reaction Ru(tmm)(CO)3* → Ru(CO)3* + tmm* on Ru(0001) precovered with 3.8 NH per nm², 1.59 nm² cell, tmm: trimethylenemethane
functional: rev-vdW-DF2
remark: this method missed its lab check on clean surfaces' barriers; the barrier may be too high, as the path starts above the reactants' lowest state; DFT didn't follow the whole path; the clean surface's value is doubtful
E_TS(covered) − E_TS(clean), both relative to the gas phase: 0.97 eV

the reaction MoH2Cp2* → MoH2(Cp)* + (Cp)* on Mo(110) precovered with 1.7 (Cp) per nm², 1.75 nm² cell
functional: rev-vdW-DF2
remark: this method missed its lab check on clean surfaces' barriers; the barrier may be far too high, as the path may not begin at the reactant's lowest pose; the clean surface was searched harder than the layer; the clean surface's value is doubtful
E_TS(covered) − E_TS(clean), both relative to the gas phase: 1.18 eV